DFT results

compound	symmetry	system	theory	theoretical E$_g$^dir [eV]
WSr$_3$O$_6$	C2/m	(010)-plane biaxial strain: +2%	DFT-PBEsol	3.103
Ni$_2$Sc$_2$O$_7$	Fd-3m	-	DFT-r2SCAN	1.066
PbMgSSe	R3m	under uniaxial strain of -1.2% in the [0001] direction	vdW-DF-cx	1.067
C$_4$H$_6$	C2/m	(001)-plane biaxial strain: -0.75%	HSE06+D3(BJ)	6.271
ordered Ga$_{0.8}$Al$_{0.2}$As$_{0.2}$Sb$_{0.8}$	Imm2	-	DFT-HSE06	0.924
CuYSTe	P2$_1$/c	strained +0.75% in shear between [010] and [100]	WC	0.513
Cd2Pb2SeTe3	Fmm2	-	DFT-HSE06	1.305
C$_2$H$_{12}$B$_2$N$_2$	P2$_1$/c	-	rVV10	6.111